{"formula": "the reactant complex of the gas-phase abstraction Al(CH3CH(CH3)O)(CH3)2 + NH2 → Al(CH3CH(CH3)O)(CH2)(CH3) + NH3", "case": "doublet", "xc": "ωB97X-D3(BJ)", "interatomic distance R(C-H) for the bond cleaved during the reaction [Å]": 1.09, "MBO of the C–H bond that breaks in the reaction": 0.95, "N-H bond distance (bond that forms during the reaction) [Å]": 3.24, "Mayer bond order of the new N–H bond made by the reaction": 0.00}